r²SCAN gives wurtzite ZnS with 41.7% Ca on the cation sublattice (0 GPa, Zn28Ca20S48 quasirandom supercell, single configuration, one polar domain) (remark: not checked against measurements) a stiffness coefficient C11 of 63 GPa, a stiffness coefficient C12 of 42 GPa, a stiffness coefficient C13 of 39 GPa, a stiffness coefficient C33 of 61 GPa and a stiffness coefficient C44 of 19 GPa.
r²SCAN gives wurtzite ZnO with Na on 8.33% of the cation sites and B on 8.33% of the cation sites (stress-free, one quasi-random Zn40Na4B4O48 cell, single domain) (remark: not checked against measurements) a stiffness coefficient C11 of 169 GPa, a stiffness coefficient C12 of 99 GPa, a stiffness coefficient C13 of 91 GPa, a stiffness coefficient C33 of 177 GPa and a stiffness coefficient C44 of 36 GPa.
HSE06 predicts that polar orthorhombic (Pca21) ZrO2 with Sr on 6.25% of the cation sites and Ta on 12.5% of the cation sites (stress-free, one quasi-random Zr26Ta4Sr2O64 cell, single domain, axis 1 the long one and 3 along the polarization as counted from fluorite) (remark: not checked against measurements) has a stiffness coefficient C11 of 247 GPa, a stiffness coefficient C22 of 366 GPa, a stiffness coefficient C33 of 371 GPa, a stiffness coefficient C23 of 121 GPa, a stiffness coefficient C13 of 68 GPa and a stiffness coefficient C12 of 96 GPa.
LDA gives polar orthorhombic (Pca21) Hf0.5Zr0.5O2 with Ho on 12.5% of the cation sites and compensating vacancies on 3.12% of the O sites (stress-free, one quasi-random Hf14Zr14Ho4O62 cell, single domain, axis 1 the long one and 3 along the polarization as counted from fluorite) (remark: not checked against measurements) a stiffness coefficient C11 of 353 GPa, a stiffness coefficient C22 of 393 GPa, a stiffness coefficient C33 of 395 GPa, a stiffness coefficient C23 of 143 GPa, a stiffness coefficient C13 of 134 GPa and a stiffness coefficient C12 of 161 GPa.
HSE06 gives Pca2₁ ZrO2 with Ba on 6.25% and Ta on 12.5% of the cation sites (fully relaxed (zero stress), one Zr26Ta4Ba2O64 SQS realization, single ferroelectric domain, Voigt axes 1 ∥ long lattice vector and 3 ∥ P counted from fluorite) (remark: not checked against measurements) a stiffness coefficient C11 of 188 GPa, a stiffness coefficient C22 of 320 GPa, a stiffness coefficient C33 of 292 GPa, a stiffness coefficient C23 of 87 GPa, a stiffness coefficient C13 of 29 GPa and a stiffness coefficient C12 of 62 GPa.
PBEsol gives wurtzite GaN with Sr on 25% of the cation sites and Si on 25% of the cation sites (stress-free, one quasi-random Ga24Sr12Si12N48 cell, single domain) (remark: not checked against measurements) a stiffness coefficient C11 of 205 GPa, a stiffness coefficient C12 of 102 GPa, a stiffness coefficient C13 of 81 GPa, a stiffness coefficient C33 of 241 GPa and a stiffness coefficient C44 of 63 GPa.
LDA gives Pca2₁ ZrO2 with 6.25% Nd on cation sites, compensated by vacancies on 1.56% of O sites ((001)-oriented film, ε = -2% (biaxial), one Zr30Nd2O63 special quasirandom structure, monodomain, x1 along the long cell axis, x3 along P referenced to fluorite) (remark: not checked against measurements) a stiffness coefficient C11 of 418 GPa, a stiffness coefficient C22 of 368 GPa, a stiffness coefficient C33 of 391 GPa, a stiffness coefficient C23 of 142 GPa, a stiffness coefficient C13 of 149 GPa and a stiffness coefficient C12 of 195 GPa.
HSE06 predicts that Pca2₁ HfO2 with 6.25% Ag on cation sites, compensated by vacancies on 4.69% of O sites (fully relaxed (zero stress), one Hf30Ag2O61 SQS realization, single ferroelectric domain, Voigt axes 1 ∥ long lattice vector and 3 ∥ P counted from fluorite) (remark: not checked against measurements) has a stiffness coefficient C11 of 291 GPa, a stiffness coefficient C22 of 372 GPa, a stiffness coefficient C33 of 390 GPa, a stiffness coefficient C23 of 129 GPa, a stiffness coefficient C13 of 108 GPa and a stiffness coefficient C12 of 136 GPa.
HSE06 predicts that Zn and W co-doped wurtzite GaN (37.5% and 12.5% of cation sites, respectively) (0 GPa, Ga24Zn18W6N48 quasirandom supercell, single configuration, one polar domain) (remark: not checked against measurements) has a stiffness coefficient C11 of 263 GPa, a stiffness coefficient C12 of 111 GPa, a stiffness coefficient C13 of 82 GPa, a stiffness coefficient C33 of 232 GPa and a stiffness coefficient C44 of 67 GPa.
r²SCAN predicts that Pca2₁ HfO2 with 6.25% Ho on cation sites, compensated by vacancies on 1.56% of O sites (fully relaxed (zero stress), one Hf30Ho2O63 SQS realization, single ferroelectric domain, Voigt axes 1 ∥ long lattice vector and 3 ∥ P counted from fluorite) (remark: not checked against measurements) has a stiffness coefficient C11 of 366 GPa, a stiffness coefficient C22 of 396 GPa, a stiffness coefficient C33 of 394 GPa, a stiffness coefficient C23 of 129 GPa, a stiffness coefficient C13 of 110 GPa and a stiffness coefficient C12 of 143 GPa.